{"compound": "amorphous phase of InGaZnO4 (3 K/ps quench)", "system": "O atom (bonded to 2 In and 1 Ga; to 2 In, 1 Ga and 1 Zn without the defect; 2.75 Å from the defect) at interstitial H (charge -1; as H on metal; nearest metals Zn at 1.6 Å, Zn at 1.8 Å, Ga at 2.8 Å, Ga at 3.0 Å and In at 3.1 Å)", "method": "LAK on r2SCAN geometries", "remark": "such values missed their lab check; a learned potential made the glass; usually not the lowest form at this charge", "¹⁷O quadrupolar coupling constant C_Q [MHz]": 4.25}
{"compound": "amorphous In-Ga-Zn oxide (In:Ga:Zn = 1:1:2)", "system": "O atom (bonded to 2 Ga and 1 Zn; 3.43 Å from the defect) at an O vacancy (charge 0; the missing O was bonded to 1 In and 2 Zn; nearest metals In at 1.8 Å, Zn at 1.8 Å, Zn at 2.2 Å, Zn at 2.8 Å and In at 3.4 Å)", "method": "HSE06 on r2SCAN geometries", "remark": "such values missed their lab check; a learned potential made the glass", "¹⁷O quadrupolar coupling constant C_Q [MHz]": 4.54}
{"compound": "non-crystalline In–Ga–Zn oxide with [In]:[Ga]:[Zn] = 3:1:1", "system": "O atom (bonded to 1 In, 1 Ga and 2 Zn; 2.92 Å from the defect) at an O vacancy holding two H (charge +2; as one H on metal and a hydroxyl; the missing O was bonded to 3 In; nearest metals In at 1.8 Å, In at 2.5 Å, In at 2.7 Å, Zn at 3.3 Å and In at 3.5 Å)", "method": "LAK on r2SCAN geometries", "remark": "such values missed their lab check; a learned potential made the glass", "¹⁷O quadrupolar coupling constant C_Q [MHz]": -3.04}
{"compound": "amorphous In-Ga-Zn oxide (In:Ga:Zn = 1:3:2)", "system": "O atom (bonded to 1 In, 1 Ga and 1 Zn; 3.12 Å from the defect) at an O vacancy holding one H (charge +1; as H on metal; the missing O was bonded to 1 In, 1 Ga and 2 Zn; nearest metals Ga at 1.7 Å, Zn at 2.1 Å, Zn at 2.3 Å, In at 2.8 Å and Ga at 3.5 Å)", "method": "LAK on r2SCAN geometries", "remark": "such values missed their lab check; a learned potential made the glass", "¹⁷O quadrupolar coupling constant C_Q [MHz]": 4.96}